DFT results

1. Zr$_2$O$_3$ (dizirconium trioxide) (P$\bar{3}$m1, no. 164): r2SCAN atomic volume 11 Å³/atom
2. Ac$_4$Si$_2$PO$_8$Cl (P2$_1$/m, no. 11): G₀W₀@r2SCAN calculated E$_g$^QP (G₀W₀) 3.65 eV
3. SrNd$_3$Os$_4$Si$_{12}$ (Imm2, no. 44): r2SCAN (remark: 4f moments left out) net magnetization 0.0 μ_B/atom
4. AuHf$_4$Te$_8$ (P$\bar{3}$m1, no. 164): r2SCAN net magnetization 0.0 μ_B/atom
5. NaLiCdSiSe$_4$ (Pc, no. 7): HSE06 calculated band-gap energy 2.7 eV
6. Ta3S2 (I4/mmm): r2SCAN+D4 bulk modulus 77 GPa
7. ScAg$_3$ (I4/mmm, no. 139): r2SCAN elastic shear modulus 38 GPa, Young's modulus E 101 GPa
8. hexagonal PrRh₄Hg₂B₂ (P6/mmm, No. 191): r2SCAN, with faces that a learned potential relaxed and DFT didn't E$_{form}$ of a 5 nm particle from MLFF-relaxed slabs not re-relaxed in DFT -0.352 eV atom⁻¹